Task: estimate the r2SCAN result for an O atom (bonded to 1 Ga and 2 Zn; 3.16 Å from the defect) at an O vacancy (charge 0; the missing O was bonded to 1 Ga and 3 Zn; nearest metals Zn at 2.1 Å, Zn at 2.1 Å, Zn at 2.5 Å, Ga at 2.6 Å and Ga at 3.1 Å) in amorphous multicomponent oxide with In, Ga and Zn cations in a mole ratio of 1:3:6 (remark: such values missed their lab check; a learned potential made the glass).
Answer: ¹⁷O quadrupole coupling constant (C_Q) 5.78 MHz and asymmetry parameter η of the electric field gradient tensor 0.45